First-principles data

A surface S atom (bonded to H and Ge, and to Hf of the adsorbate; level with the adsorbate-free surface's top heavy atom) beside the adsorbed product of the step S-H* + HfCl4 → S-HfCl3* + HCl on (2×1)-reconstructed Ge(100) surface with one Ge–SH and one Ge–H per dimer, all Ge–SH on the same side of the row (surface concentration Γ = 0.78 nm⁻²) was studied in r2SCAN+rVV10 (remark: the product may have lower forms), where its length of the S–H bond equals 1.35 Å, its length of the S–Ge bond equals 2.33 Å and its S(surface)-Hf(adsorbate) bond distance equals 2.69 Å.